Simulation summary

1. Si(100)-(2×1) with two H atoms per dimer, one at each end, C atom (in C4H10Al; bonded to 2 H, C and Al; one of 2 alike) of the adsorbed product of the step Si-H* + AlEt3 → Si-AlEt2* + C2H6, adsorbate coverage of 0.85 per nm²: PBEsol ΔSCF on r2SCAN+rVV10 geometries (remark: not checked against measurements; the product may have lower forms) C 1s chemical shift referenced to C attached to 2 H, C and Al in triethylaluminum (TEA) vapor -1.07 eV
2. initially bare α-quartz SiO2(0001), closed by siloxane bridges, after adsorbing 7.0 HCl per nm², 1.44 nm² cell: r2SCAN+rVV10 (remark: a rebuilt layer, which a real surface needn't reach; from a provisional projection) ⟨ICOHP⟩ of Cl–Si bonds, added Cl bound to 1 Si -7.55 eV, avg. Cl-Si bond order from ICOBI, added Cl on 1 Si 0.83
3. a-HfO2 with a surface OH coverage of 6.7 per nm², HfCl4 adsorbed on a full inhibitor layer of ethanol (bound by EtOH + OH* → C2H5O* + H2O; 5.9 per nm²), A = 1.19 nm² per cell: transition-state theory on ωB97M-V//r2SCAN+rVV10 (remark: not checked against measurements; one patch of a glass that a learned potential made; with estimated vibrations) Arrhenius parameter Ea of molecular desorption at 250 °C 0.52 eV, log10 of the rate constant for non-dissociative desorption in s⁻¹ at 150 °C 10.2, log10 of the rate constant for non-dissociative desorption in s⁻¹ at 250 °C 11.4, log10 of the rate constant for non-dissociative desorption in s⁻¹ at 350 °C 12.2
4. gas-phase reaction Hf(MeCp)2Me(OMe) + H2O → Hf(MeCp)2(OH)(OMe) + CH4: transition-state theory on ωB97M(2)//PBE0-D3(BJ) (remark: not checked against measurements; the barrier from the reactants' complex may be much higher) log10(k′/s⁻¹), with k′ the pseudo-first-order rate constant at 100 Pa co-reactant and 200 °C -4.8, log10(k′/s⁻¹), with k′ the pseudo-first-order rate constant at 100 Pa co-reactant and 300 °C -3.6, log10(k′/s⁻¹), with k′ the pseudo-first-order rate constant at 100 Pa co-reactant and 400 °C -2.8
5. polar orthorhombic (Pca21) ZrO2 with Ca on 3.12% of the cation sites and compensating vacancies on 1.56% of the O sites, (111) film, biaxial strain ε = -2%, one quasi-random cation arrangement in a Zr31CaO63 cell: LDA (remark: not checked against measurements) lattice parameter a 5.171 Å, lattice constant b 4.990 Å, unit-cell dimension along the c axis 5.021 Å
6. niobium–platinum neutral-atom pair in isolation, classical trajectories on the repulsive branch of the lowest potential curve found, at the stated c.m. energy: scalar-relativistic r2SCAN (remark: not checked against measurements) momentum-transport cross section for collisions at 100 eV 4.93 Å², momentum-transport cross section for collisions at 300 eV 3.33 Å², momentum-transport cross section for collisions at 1000 eV 1.98 Å², momentum-transport cross section for collisions at 3000 eV 1.11 Å²
7. Au5Sn (space group R32), r2SCAN structure: PBEsol ρλ along the a axis at constant λ 11.2 ×10⁻¹⁶ Ω m², (ρ₀λ)_c, constant mean free path 15.8 ×10⁻¹⁶ Ω m², ρ·λ (constant-MFP model, with ρ taken as 3/Tr σ) 12.4 ×10⁻¹⁶ Ω m²
8. CuAl2 (space group I4/mcm), Pd on Cu's site: r2SCAN + defect scattering theory (remark: not checked against measurements) orientationally averaged specific residual resistivity (dilute limit) 1.29 μΩ cm per at.%, dilute-limit defect resistivity per at.% for current along a 1.32 μΩ cm per at.%, dilute-limit defect resistivity per at.% for current along c 1.24 μΩ cm per at.%
9. dissociation step *Al(CH3)Cl → *AlCl + *CH3 on the (110) facet of Mo: harmonic transition-state theory on rev-vdW-DF2 (remark: this method missed its lab check on barriers; a pose with a barely broken bond is lower) log10 of the forward rate coefficient in s⁻¹ at 200 °C 9.9, log10 of the forward rate coefficient in s⁻¹ at 300 °C 10.2, log10 of the forward rate coefficient in s⁻¹ at 400 °C 10.5
10. clean Cu(111), reaction HfCp(NMe2)3 → C11H22HfN3* + H* (by C-H scission; HfCp(NMe2)3 = (cyclopentadienyl)tris(dimethylamido)hafnium) at a full inhibitor layer of methanethiol (bound by MeSH → CH3S* + ½ H2; 6.1 per nm²), A = 1.48 nm² per cell: rev-vdW-DF2//r2SCAN+rVV10 (remark: not checked against measurements; other bonds change too; the inhibitors move aside, over an unknown barrier) reaction energy from the separated reactants to the adsorbed products 0.72 eV
11. gaseous Ru(OMe)3, name: trimethoxoruthenium: ωB97M-V//ωB97X-D3(BJ) Ru 4d contribution to the hole orbital after ionisation without geometry relaxation 84 %, O 2p contribution to the hole orbital after ionisation without geometry relaxation 11 %, root-mean-square orbital radius r_rms of the electron removed by vertical ionization 1.2 Å
12. the aqueous oxidation of the Si-Si bond of Si(OSiH3)2(SiH3)-SiH3 (a cluster model of silicon under its native oxide) by H2O2, 3 further explicit waters, etchant at 1 mol/L, multistep oxidation: PBE0-D3(BJ)/SMD//B3LYP-D4 (remark: this method missed its lab check) G_rel of the reactant complex (RC) at 25 °C, with the infinitely separated reactants set to zero 33.3 kJ/mol, free energy of the adduct intermediate relative to the isolated reactants at 25 °C 70.2 kJ/mol, G(TS2) − G(separated reactants) for Si–O bond making, Si–Si and O–O bond breaking and H transfer at 25 °C 87.9 kJ/mol, Gibbs free energy change from the separated reactants to the product complex at 25 °C -494.8 kJ/mol
13. O2 interstitial in amorphous In-Zn oxide with a cation ratio of In:Zn = 5:1, average over void-adjacent sites, EF = EC, referenced to gas-phase O2: r²SCAN (remark: a learned potential made the glass; not checked against measurements, and a related check on crystals missed; without dispersion) formation energy in charge state 0 0.64 eV, formation energy in charge state -1 0.46 eV, formation energy in charge state -2 0.65 eV
14. a-GaZnO (Ga:Zn = 1:1), O atom (neighbours Ga at 1.90 Å (which has 4 O), Zn at 1.99 Å (4 O), Zn at 2.00 Å (4 O), Zn at 2.04 Å (3 O); 3.24 Å from the defect) at an O vacancy holding one H (charge 0; as H on metal; the missing O was bonded to 1 Ga and 2 Zn; nearest metals Ga at 1.6 Å, Zn at 1.7 Å, Zn at 2.3 Å, Ga at 3.2 Å and Ga at 3.4 Å): HSE06 on r2SCAN geometries (remark: not checked against measurements; a learned potential made the glass; this form is never the stable one in HSE06) Fermi contact coupling A_iso of ¹⁷O -27.3 MHz, smallest-magnitude ¹⁷O A-tensor principal component -19.8 MHz, principal ¹⁷O hyperfine coupling constant of intermediate magnitude -19.9 MHz, largest-magnitude principal component of the oxygen-17 hyperfine interaction -42.2 MHz
15. amorphous In-Ga-Zn oxide (In:Ga:Zn = 1:1:2), In atom (neighbours O at 2.06, 2.12, 2.13, 2.13 and 2.27 Å; nearest metal Zn at 2.90 Å), defect-free, quenched sample 2: r²SCAN (remark: not checked against measurements; a learned potential made the glass) initial-state In 1s core-level binding energy shift relative to the In average in the defect-free film -0.22 eV
16. CHNH2(ads) → CHNH(ads) + H(ads) on Ti5Si3(0001) with mixed Si/Ti termination: r2SCAN+rVV10//rev-vdW-DF2 (remark: not checked against measurements; run without spin, with rev-vdW-DF2's change with spin added; the program warned about an electronic state) ΔE of reaction with adsorbates at infinite separation -1.79 eV
17. amorphous Si3N4 with 4.3 NH2 and 4.3 NH per nm², reaction Ge2H6 → Ge2H5* + H* (with the H going to the surface's N, opening one of the surface's Si-N bonds), 1.16 nm² cell, gas at 10 Pa: transition-state theory on r2SCAN+rVV10 (remark: this method missed its lab check on sticking probabilities; its edge-sharing tetrahedra may be unusually reactive; one patch of a glass that a learned potential made; the product can fall back, so it assumes a further step that takes 1 s; the slab has a lower form; with estimated vibrations) common logarithm of the net per-site reaction rate in s⁻¹ at 150 °C, competition from other reactions ignored -11.9, common logarithm of the net per-site reaction rate in s⁻¹ at 250 °C, competition from other reactions ignored -12.0, common logarithm of the net per-site reaction rate in s⁻¹ at 350 °C, competition from other reactions ignored -12.1, common logarithm of the net per-site reaction rate in s⁻¹ at 450 °C, competition from other reactions ignored -12.1
18. H3O⁺-mediated hydrolysis of the Si–N bond of the SiO_xN_y model cluster Si(OSiH3)2(NH2)-NHSiH3 in water, 3 added explicit waters, c(etchant) = 1 mol/L, along the associative path: PBE0-D3(BJ)/SMD//B3LYP-D4 (remark: this method missed its lab check; ωB97M-V's Si-N barriers are far below those from measured etch rates) overall free-energy barrier ΔG‡ (25 °C, largest climb from the reactants or any earlier minimum) 32.8 kJ/mol, log10 of the reaction rate per bond in 1/s from the Eyring equation at 25 °C with 1 M etchant 7.0
19. polar o-phase (Pca21) ZrO2 (001) film with 12 layers of metal ions and vacuum on both sides, polar axis [001], positive face: F⁻ added, negative face: O → F, 1 each per 27 Å²: r2SCAN+rVV10 (remark: not checked against measurements) mean metal–ligand bond distance ⟨d⟩ in metal layer 7 numbered from the positive polar face 2.149 Å, mean metal–ligand bond distance ⟨d⟩ in metal layer 8 numbered from the positive polar face 2.149 Å, mean metal–ligand bond distance ⟨d⟩ in metal layer 9 numbered from the positive polar face 2.149 Å, mean metal–ligand bond distance ⟨d⟩ in metal layer 10 numbered from the positive polar face 2.149 Å, mean metal–ligand bond distance ⟨d⟩ in metal layer 11 numbered from the positive polar face 2.149 Å, mean metal–ligand bond distance ⟨d⟩ in metal layer 12 numbered from the positive polar face 2.101 Å
20. amorphous In-Ga-Zn oxide (In:Ga:Zn = 4:1:1), O atom (bonded to 3 In and 1 Zn; to 2 In and 1 Zn without the defect; 3.84 Å from the defect) at interstitial H (charge -1; as H on metal; nearest metals In at 1.8 Å, In at 2.5 Å, In at 2.9 Å, Zn at 3.3 Å and Zn at 3.5 Å): LAK on r2SCAN geometries (remark: such values missed their lab check; a learned potential made the glass; usually not the lowest form at this charge; includes a lasting rearrangement of the glass) ¹⁷O QCC (C_Q) -2.74 MHz
21. an O vacancy near the interface of amorphous Al2O3 on amorphous In3GaZn2O8, 2.6 Å into the amorphous In3GaZn2O8 from interface 1, total charge 0, reaction: the O vacancy + H2 → 2 H on its cations: r2SCAN+rVV10 + transition-state theory with a kT/h prefactor (remark: one path at one site in one model; not checked against measurements) log10(k_rev/s⁻¹) with zero-point energy correction at 125 °C 2.2, log10(k_rev/s⁻¹) with zero-point energy correction at 400 °C 6.8
22. tungsten (space group Pm-3n, #223), Ru(i) migration: PBEsol on r2SCAN geometries (remark: not checked against measurements; activation energies built on it missed their lab check) 3D migration barrier 0.58 eV
23. SiMe3Cl adsorbed on hydroxylated wurtzite ZnO(0001), with 5.6 bridging OH per nm², coverage 0.92 per nm², intact: r2SCAN+rVV10 (remark: not checked against measurements; the slab has an unscreened polarization field; at best metastable, as a reacted form is lower in r2SCAN+rVV10) ΔE_ads (negative means binding) -0.64 eV
24. Ga on Al's site near the interface of amorphous Al2O3 on amorphous InGaZnO4, 5.1 Å into the amorphous Al2O3 from interface 1, at a site bonded to 5 O, Fermi level at the VBM of amorphous InGaZnO4, against α-Ga and fcc Al: r²SCAN (remark: one site in one model; not checked against measurements) defect formation energy in charge state 0 3.22 eV
25. gaseous Si(NSi2H6)⁻, anion of: (disilylamido)silicon: ωB97M-V//ωB97X-D3(BJ) GS spin multiplicity 3
26. gas-phase ion-pair formation e⁻ + SiMeCl → SiCl⁺ + CH3⁻ + e⁻: ωB97M-V//ωB97X-D3(BJ) (remark: not checked against measurements) Eth (thermochemical, 0 K) 10.27 eV
27. CCHC(C)O adsorbed on the Ru (10-15) facet: rev-vdW-DF2 Bader charge on the adsorbate (net) -1.47 e, ΔΦ upon adsorption (1 adsorbate per 1.35 nm²) 0.08 eV, top harmonic vibrational frequency of the adsorbed species 3044 cm-1
28. β-gallium oxide, C at the O position, -1 charge state, 3-fold coordinated O site, Cs symmetry: RPBE at r2SCAN's lattice mean C–Ga distance (defect C to 3 Ga neighbours) 1.876 Å
29. P21/c HfO2 with 6.25% of the cations replaced by Gd, charge-balanced by O vacancies at 1.56% site concentration, zero external stress, random alloy modelled by one Hf30Gd2O63 SQS: PBEsol εr^S (static, mean) 18.1, lowest principal static dielectric constant at constant strain 15.2, intermediate principal low-frequency dielectric constant at constant strain, ionic plus electronic 18.5, highest principal component of the static clamped-strain permittivity 20.4
30. gas-phase dipolar dissociation e⁻ + MoH(CO)5 → MoH(CO)4⁻ + CO⁺ + e⁻: PBE0-D3(BJ)//ωB97X-D3(BJ) (remark: not checked against measurements) Eth (thermochemical, 0 K) 12.57 eV
31. N2 adsorbed on the Co (0001) facet: detailed balance with unit sticking on r2SCAN+rVV10//rev-vdW-DF2 (remark: the same calculation in rev-vdW-DF2 missed its lab check on binding energies) log₁₀ of the desorption rate coefficient in s⁻¹ at 200 °C 9.5, log₁₀ of the desorption rate coefficient in s⁻¹ at 300 °C 10.5, log₁₀ of the desorption rate coefficient in s⁻¹ at 400 °C 11.1
32. gaseous GeMe3(acac), name: (acetylacetonato)trimethylgermane: ωB97M-V//ωB97X-D3(BJ) adiabatic minus vertical energy of the cation (relaxed cation is a loose complex of fragments) -0.87 eV